{"compound": "In-Ga-Zn oxide (amorphous, 2:1:1 metal atomic ratio)", "system": "O atom (bonded to 2 In and 1 Zn at 1.85 to 2.16 Å), defect-free, quenched sample 7", "method": "LAK on r²SCAN geometries", "remark": "such values missed their lab check; a learned potential made the glass", "quadrupole coupling C_Q of ¹⁷O [MHz]": 3.98}
{"compound": "Br atom elimination upon electron attachment to isolated CF₂BrCF₂Br yielding CF₂BrCF₂⁻ as fragments held weakly together", "system": "parent molecule: 1,2-dibromotetrafluoroethane", "method": "CCSD(T)//ωB97X-D3(BJ)", "remark": "not checked against measurements", "thermochemical threshold energy at 0 K [eV]": 0.02}
{"compound": "germanium", "system": "rhenium substitutional (Re_Ge), with the pure elements as reservoirs", "method": "r²SCAN with HSE06 band edges", "remark": "an unsure finite-size correction; not checked against measurements", "formation energy with Fermi level in mid gap [eV]": 2.67, "most stable charge with Fermi level in mid gap [e]": -1}
{"compound": "clean Ir(111)", "system": "reaction BuSH → C4H9S* + H* (by C-H scission; BuSH = butanethiol), 1.02 nm² cell", "method": "r²SCAN+rVV10", "C-H distance at the transition state (a bond that the reaction breaks) [Å]": 1.49, "lower bound on the transition state's imaginary frequency [cm-1]": 887}
{"compound": "low-density amorphous InGaZnO₄ (5.53 g/cm³)", "system": "O atom (neighbours Zn at 1.91 Å (which has 3 O), Ga at 1.93 Å (4 O), Zn at 2.12 Å (4 O), In at 2.26 Å (5 O); 2.48 Å from the defect) at an O vacancy (charge +2; the missing O was bonded to 2 In and 1 Zn; nearest metals In at 2.2 Å, In at 2.4 Å, Zn at 2.6 Å, Zn at 3.7 Å and Zn at 3.7 Å)", "method": "DFT (r2SCAN)", "remark": "such values missed their lab check; a learned potential made the glass", "quadrupole coupling C_Q of ¹⁷O [MHz]": 2.69, "field-gradient asymmetry η": 0.75}
{"compound": "β-trisilicon tetranitride", "space_group": "No. 176", "system": "hafnium-on-silicon substitution (Hf_Si), neutral, averaged over directions", "method": "PBEsol (partly with r²SCAN force constants) + T-matrix and Boltzmann transport", "remark": "the same calculation in r2SCAN missed its lab check; this method makes the pure crystal's conductivity far too high; a defect's relative effect may be much too large", "threshold defect concentration (lowering the lattice thermal conductivity at 300 K by 10%) [cm⁻³]": 1.6e+18, "threshold defect concentration (lowering the lattice thermal conductivity at 300 K by 50%) [cm⁻³]": 3e+19}
{"compound": "reaction TaCp(CO)4(g) + 3 Al(C2H5)3(g) → Al3Ta(s) + CpH(g) + 9 C2H4(g) + 4 CO(g) + 4 H2(g)", "method": "r²SCAN+rVV10//rev-vdW-DF2", "remark": "this method missed its lab check, putting depositions too far uphill", "electronic reaction energy [eV]": 11.66, "reaction free energy with each gas at 1 bar (200 °C) [eV]": 1.45, "reaction free energy with each gas at 1 bar (300 °C) [eV]": -0.38, "reaction free energy with each gas at 1 bar (400 °C) [eV]": -2.19}
{"compound": "surface reaction cyclo[CH(CH₂CH₃)CH₂CH₂CH₂CH₂CH₂](ads) → cyclo[C(CH₂CH₃)CH₂CH₂CH₂CH₂CH₂](ads) + H(ads) on Mo(321)", "method": "rev-vdW-DF2", "C-H distance in the transition state (breaking bond) [Å]": 1.48, "magnitude of the transition state's imaginary frequency (rigid slab) [cm-1]": 866, "net Bader charge on the adsorbate in the transition state [e]": -0.34, "zero-point correction to the forward barrier [eV]": -0.18}
{"compound": "aluminum and niobium co-doped HfO₂, antipolar orthorhombic phase (Pbca), at 12.5% and 12.5% of cation sites, respectively", "system": "stress-free, one quasi-random Hf24Al4Nb4O64 cell", "method": "r²SCAN+rVV10", "remark": "not checked against measurements", "energy relative to the polar Pca21 phase [meV per formula unit]": 19.6}
{"compound": "amorphous In-Ga oxide (In:Ga = 1:1)", "system": "metal with a share of the trapped electrons at interstitial H (charge -1; with two electrons trapped on metals)", "method": "DFT (r2SCAN)", "remark": "such values missed their lab check; a learned potential made the glass; some sites may ionize in a larger cell; most sites include a lasting rearrangement of the glass; most sites are probably less stable than at charge +1", "size of the quadrupole coupling C_Q of ⁷¹Ga (mean over 6 sites where that is Ga) [MHz]": 18.9, "size of the quadrupole coupling C_Q of ⁷¹Ga (lowest of 6 sites where that is Ga) [MHz]": 11.1, "size of the quadrupole coupling C_Q of ⁷¹Ga (highest of 6 sites where that is Ga) [MHz]": 29.5, "scatter (1σ) of the size of the quadrupole coupling C_Q of ⁷¹Ga (over 6 sites where that is Ga) [MHz]": 7.1}
{"compound": "In-Ga-Zn oxide (amorphous, 1:1:4 metal atomic ratio)", "system": "Zn atom (bonded to 4 O; 3.76 Å from the defect) at an O vacancy (charge 0; the missing O was bonded to 1 In, 1 Ga and 2 Zn; nearest metals Ga at 1.6 Å, Zn at 1.7 Å, In at 2.4 Å, Zn at 2.6 Å and Zn at 3.3 Å)", "method": "DFT (r2SCAN)", "remark": "not checked against measurements; a learned potential made the glass; with the core hole its sign may differ", "initial-state Zn 1s binding-energy shift (relative to its element's mean in the defect-free film) [eV]": 0.14, "initial-state Zn 1s binding-energy shift (relative to the same atom without the defect) [eV]": 0.05}
{"compound": "ruthenium on the Sc sublattice at the Σ5 (210)[001] symmetric tilt grain boundary in L1₂-ordered Al₃Sc", "system": "0.89 solute atoms per nm²", "method": "DFT (r2SCAN)", "remark": "not checked against measurements", "segregation energy from the same sort of site in bulk Al3Sc (negative if bound) (most stable site) [eV]": -0.73}